PtCu4 intermetallic (space group No. 166), (0001) plane strained biaxially by +0.5% by MEAM (force field) => mean atomic volume 13 Å³ per atom
In2Ga2P3As (space group No. 25), -2% axial strain in the [100] direction by HSE06@PBE => computed bandgap 1.3 eV
magnesium cadmium zinc oxide (MgCd2ZnO4) (space group No. 6) by RPBE => computed minimum direct energy gap 0.736 eV
indium tantalum oxide (InTaO4) (space group No. 65), (100) plane strained biaxially by -1% by PBE0@PBE => computed bandgap 5.0 eV